At the RPBE ΔSCF on r2SCAN+rVV10 geometries level, an I atom (bonded to Si) of intact adsorbed SiI4 on bare NiSi (010) substrate (Pnma axes, b < a, c) (coverage = 0.89/nm2) (remark: not checked against measurements; the thin slab distorts; the surface is metastable, as it has a lower form; partly dissociated, with a bond stretched by over 18%; at best metastable, as a reacted form is lower; a charge-transfer final state, so the main line may lie higher) shows an I 3d5/2 binding energy shift relative to I bonded to Si in gas-phase SiI4 (work function of the adsorbate-free surface added) of -2.17 eV.